First-principles data

NaSbSe2 in R-3m, on the lattice of NaGdSe2 by r2SCAN50 => theoretical smallest direct gap 3.212 eV [expt.: unstrained NaSbSe2 (Fm-3m): band gap = 1.3 eV (298 K, approximate)]
TaMoRuPt in Pmmm by PET-OMAD-S (machine-learned potential) => shear modulus (Hill average) 134.0 GPa, Young's modulus (Hill average) 347.8 GPa, Poisson's ratio (Hill average) 0.298, longitudinal speed of sound in a polycrystal 5.429 km/s, transverse speed of sound in a polycrystal 2.913 km/s, elastic Debye temperature 392.1 K